We ran r²SCAN+U+rVV10 on LiVH$_{4}$P$_{4}$O$_{14}$ [#2] and found that its 2p orbital population per O atom (occupied states) is 4.9 and its barycentre of the filled part of the O 2p band referenced to the valence band edge E$_{v}$ is -4.58 eV.
When B2 W$_{0.5}$Mo$_{0.5}$ is calculated with r2SCAN, the 5d orbital population per W atom (occupied states) is 4.8, the W 5d-band center vs. E$_{F}$ (occupied states) is -3.09 eV, the 4d orbital population per Mo atom (occupied states) is 5.2 and the Mo 4d-band center vs. E$_{F}$ (occupied states) is -3.05 eV.
We ran r²SCAN+rVV10 on C3H2AgN3O3 [P2_1/c, monoclinic] and found that its 4d orbital population per Ag atom (occupied states) is 9.9, its barycentre of the filled part of the Ag 4d band referenced to the valence band edge E$_{v}$ is -1.38 eV, its 2p orbital population per C atom (occupied states) is 2.1, its barycentre of the filled part of the C 2p band referenced to the valence band edge E$_{v}$ is -5.45 eV, its 2p orbital population per O atom (occupied states) is 4.5 and its barycentre of the filled part of the O 2p band referenced to the valence band edge E$_{v}$ is -3.70 eV.
We ran r2SCAN on TbAlTeO$_{6}$ [#149] and found that its 5d orbital population per Tb atom (occupied states) is 1.1, its barycentre of the filled part of the Tb 5d band referenced to the valence band edge E$_{v}$ is -2.68 eV, its 3p orbital population per Al atom (occupied states) is 0.6, its barycentre of the filled part of the Al 3p band referenced to the valence band edge E$_{v}$ is -3.38 eV, its 5s orbital population per Te atom (occupied states) is 0.7 and its barycentre of the filled part of the Te 5s band referenced to the valence band edge E$_{v}$ is -8.82 eV.
We ran r2SCAN on CaLuCuSe$_{2}$S [#63] and found that its 5d orbital population per Lu atom (occupied states) is 2.1, its 4f orbital population per Lu atom (occupied states) is 14, its barycentre of the filled part of the Lu 4f band referenced to the valence band edge E$_{v}$ is -4.82 eV, its 3d orbital population per Cu atom (occupied states) is 9.7, its barycentre of the filled part of the Cu 3d band referenced to the valence band edge E$_{v}$ is -2.09 eV and its 4p orbital population per Se atom (occupied states) is 4.9.
When SrTiF$_{5}$ [#15] is calculated with r²SCAN+U, the 3d orbital population per Ti atom (occupied states) is 1.9, the barycentre of the filled part of the Ti 3d band referenced to the valence band edge E$_{v}$ is -3.38 eV, the 2p orbital population per F atom (occupied states) is 5.7 and the barycentre of the filled part of the F 2p band referenced to the valence band edge E$_{v}$ is -5.38 eV.
We ran r2SCAN on Y$_{3}$GeO$_{7}$ [#20] and found that its 4d orbital population per Y atom (occupied states) is 1.1, its barycentre of the filled part of the Y 4d band referenced to the valence band edge E$_{v}$ is -2.36 eV, its 4s orbital population per Ge atom (occupied states) is 0.6, its barycentre of the filled part of the Ge 4s band referenced to the valence band edge E$_{v}$ is -7.07 eV, its 4p orbital population per Ge atom (occupied states) is 0.9 and its barycentre of the filled part of the Ge 4p band referenced to the valence band edge E$_{v}$ is -4.14 eV.
When ScAu$_{8}$Ga$_{2}$ [#2] is calculated with r2SCAN, the 4p orbital population per Ga atom (occupied states) is 2.4 and the Ga 4p-band center vs. E$_{F}$ (occupied states) is -4.53 eV.
We ran r2SCAN on Ag$_{3}$InF$_{6}$ [#14] and found that its 4d orbital population per Ag atom (occupied states) is 9.9, its barycentre of the filled part of the Ag 4d band referenced to the valence band edge E$_{v}$ is -0.81 eV, its 5s orbital population per In atom (occupied states) is 0.4, its barycentre of the filled part of the In 5s band referenced to the valence band edge E$_{v}$ is -6.37 eV, its 5p orbital population per In atom (occupied states) is 0.5 and its barycentre of the filled part of the In 5p band referenced to the valence band edge E$_{v}$ is -4.79 eV.
We ran r²SCAN+rVV10 on C$_{10}$H$_{12}$F$_{6}$O$_{6}$ [#4] and found that its 2p orbital population per F atom (occupied states) is 5.3 and its barycentre of the filled part of the F 2p band referenced to the valence band edge E$_{v}$ is -4.93 eV.
We ran r2SCAN on SrZnSn$_{3}$ [#107] and found that its 3d orbital population per Zn atom (occupied states) is 10, its Zn 3d-band center vs. E$_{F}$ (occupied states) is -7.82 eV, its 5s orbital population per Sn atom (occupied states) is 1.6, its Sn 5s-band center vs. E$_{F}$ (occupied states) is -7.29 eV, its 5p orbital population per Sn atom (occupied states) is 3.1 and its Sn 5p-band center vs. E$_{F}$ (occupied states) is -3.00 eV.
We ran r2SCAN on K3Bi2PaO9 [P-3m1] and found that its 3p orbital population per K atom (occupied states) is 6.0, its barycentre of the filled part of the K 3p band referenced to the valence band edge E$_{v}$ is -11.36 eV, its 6s orbital population per Bi atom (occupied states) is 1.0, its barycentre of the filled part of the Bi 6s band referenced to the valence band edge E$_{v}$ is -8.57 eV, its 6p orbital population per Bi atom (occupied states) is 1.1 and its barycentre of the filled part of the Bi 6p band referenced to the valence band edge E$_{v}$ is -3.86 eV.